Calculated properties

A metal with a share of the trapped electrons at interstitial H (charge -1; with two electrons trapped on metals) in amorphous In-Ga oxide (In:Ga = 2:1) was studied in DFT-r2SCAN (remark: such values missed their lab check, which had only other elements; a learned potential made the glass; some sites may ionize in a larger cell; some sites aren't minima in HSE06; some sites include a lasting rearrangement of the glass; most sites are probably less stable than at charge +1), where its ¹¹⁵In C_Q magnitude (mean of 48 In sites) equals 271 MHz, its minimum magnitude of the ¹¹⁵In quadrupolar coupling constant C_Q over 48 In sites equals 59 MHz, its upper end of the range of ¹¹⁵In C_Q magnitudes at 48 indium sites equals 470 MHz, its 1σ variation over 48 In sites in the unsigned ¹¹⁵In NMR quadrupolar coupling C_Q equals 97 MHz, its mean abs(C_Q) of ¹¹⁵In bonded to 3 O (8 sites) equals 315 MHz and its mean abs(C_Q) of ¹¹⁵In bonded to 4 O (27 sites) equals 274 MHz.
Within LC-ωPBE-D3(BJ)/SMD//B3LYP-D4, wet-chemical scission of the germanium silicate model compound GeF₃–OSi(OH)₃ at its Ge–O bond by aqueous H₂O₂ along a pathway that conserves the O–O bond (3 additional explicit water molecules, 1 M etchant, associative mechanism) (remark: this method missed its lab check; the change with temperature is unreliable; counts from a minimum that may not be reached) is found to have a log10 of the reaction rate per bond in 1/s from the Eyring equation at 80 °C with 1 M etchant of 5.8.
Within r2SCAN+rVV10, the band of the antisymmetric Si-C stretch of CH3 bonded to Si (mixed with the rock of CH3 bonded to Si; skeletal bend at Si bonded to two C, N and O; one mode per cell) at the reacting site after the step O-H* + SiMe2(NMe2)2 → O-SiMe2(NMe2)* + HNMe2 on α-cristobalite SiO₂(101) surface with 4.9 single silanol groups per nm² (simulation cell of 1.6 nm²) (remark: the product may have lower forms) is found to have a contribution of the assigned motion to the band of 56 %.
A Zn atom (neighbours O at 1.85, 1.92 and 1.96 Å; nearest metal Zn at 2.73 Å; 2.33 Å from the defect) at an O vacancy holding one H (charge 0; as H on metal; the missing O was bonded to 1 In and 3 Zn; nearest metals Zn at 1.8 Å, Zn at 2.3 Å, Zn at 2.3 Å, In at 3.1 Å and Zn at 3.6 Å) in In-Ga-Zn oxide (amorphous, 2:1:2 metal atomic ratio) was studied in DFT-r2SCAN (remark: not checked against measurements; a learned potential made the glass; the isotropic part lacks core polarization; this form is never the stable one in HSE06), where its zinc-67 isotropic hyperfine constant equals 36.1 MHz, its principal value of A(⁶⁷Zn) with the smallest magnitude equals 29.9 MHz, its principal value of A(⁶⁷Zn) with the second-largest magnitude equals 34.0 MHz and its ⁶⁷Zn hyperfine tensor eigenvalue of greatest magnitude equals 44.4 MHz.
Within r2SCAN+rVV10, the etch step (*Ge)2(*SiCl)GeCl + Cl(g) → (*Ge)(*SiCl)GeCl2 + *Ge• (Cl• breaking the Ge-Ge back bond) on Si0.5Ge0.5(100)-(2×1), with one Cl on each dimer atom (at a site with one Ge that starts bonded to Cl at 2.16, Ge at 2.44, Ge at 2.45 and Si at 2.47 Å, whose 2.44 Å bond breaks, 1.22 nm² cell) (remark: its k-points omit Γ, so the gap may be too wide; one random arrangement of the alloy) is found to have an E_HOMO (slab, before reaction, vs. vacuum) of -6.30 eV and a lowest unoccupied level of the slab relative to the vacuum level before reaction of -4.82 eV.
initially bare rutile GeO2(110), after adsorbing 0.9 HCl per nm² (1.07 nm² cell) was studied in r2SCAN+rVV10 (remark: sensitive to the slab's thickness), where its initial mean Bader charge of surface Ge later bonded to 1 added Cl equals 2.52 e, its ⟨q_Bader⟩ after modification, surface Ge coordinated by 1 added Cl equals 2.47 e, its mean d(Ge–O) of intact back bonds, pre-modification, surface Ge receiving 1 added Cl equals 1.852 angstrom and its average length of the unbroken Ge–O back bonds after surface modification, for surface Ge atoms with 1 added Cl attached equals 1.919 angstrom.
Within r2SCAN+rVV10//rev-vdW-DF2, the surface reaction CH₃NC(CH₃)O* + O* ⟶ CH₃C(O)NCH₂* + OH* on the Co(0001) slab (remark: not checked against measurements) is found to have a ΔE of reaction with adsorbates at infinite separation of 0.33 eV.
Within LAK ΔSCF on r2SCAN geometries, an In atom (with a share of the trapped electrons; neighbours O at 2.15, 2.17, 2.18, 2.22 and 2.29 Å; nearest metal In at 2.94 Å; 1.89 Å from the defect) at an O vacancy with one H 2.5 Å away (charge -1; as H on metal; the missing O was bonded to 2 In and 2 Zn; the metals nearest to the vacant site are In at 1.6 Å, In at 1.9 Å, In at 2.5 Å, Zn at 2.5 Å and Zn at 2.8 Å) in In-Ga-Zn oxide (amorphous, 5:1:6 metal atomic ratio) (remark: not checked against measurements; a learned potential made the glass; it may ionize in a larger cell; metals trap two of the electrons, and in HSE06 such forms are almost never as stable as charge +1; includes a lasting rearrangement of the glass; without the cell's charged background, about 0.2 eV higher per unit of positive charge) is found to have an In 3d XPS binding energy shift vs. the mean over In atoms in the defect-free film of -0.57 eV.
Within RPBE//rev-vdW-DF2, Ir(EtCp)(chd) adsorbed on Ir(111) precovered with 5.6 NH per nm² (1.61 nm² cell, chd: 1,3-cyclohexadiene) (remark: the same calculation in rev-vdW-DF2 missed its lab check on clean surfaces; the layer rearranges into a lower form than its reference; the search may have missed a lower arrangement of the layer; it binds differently on the clean surface) is found to have an adsorption energy penalty vs. the clean surface (positive = weaker binding) of -0.05 eV.
Mg-Ta codoped zincblende GaN with 16.7% and 8.33% of the cations replaced, respectively (fully relaxed, single Ga₃₆Mg₈Ta₄N₄₈ SQS) was studied in r2SCAN+rVV10, where its effective CN of Ga equals 3.9, its average bond length lav of Ga equals 1.948 angstrom, its effective CN of Ta equals 4.0, its average bond length lav of Ta equals 1.943 angstrom, its effective CN of Mg equals 3.9 and its average bond length lav of Mg equals 2.046 angstrom.
Within DFT-r2SCAN, an extra Co atom in silicon-rich hydrogenated amorphous silicon nitride (SiN:H) with 13% H (charge +1, Fermi level at mid-gap, mean over cells' lowest sites) (remark: not checked against measurements; the glass is a bond-switching model; the glass settled further in some cells) is found to have an E_sol (ref. bulk Co) of 1.47 eV and a solution energy relative to a free cobalt atom of -3.16 eV.
A surface Ta atom (bonded to H and 10 Ta; level with the adsorbate-free surface's top heavy atom; one of 2 alike) beside reacted SiHMe3 (split into C3H9Si (on Ta) and H (on Ta)) on uncovered (110) face of tantalum (surface concentration Γ = 0.81 nm⁻²) was studied in r2SCAN+rVV10 (remark: other products may be lower), where its length of the Ta–H bond equals 1.98 angstrom, its minimum bond distance r_min(Ta–Ta) equals 2.77 angstrom and its max. Ta-Ta bond distance equals 3.29 angstrom.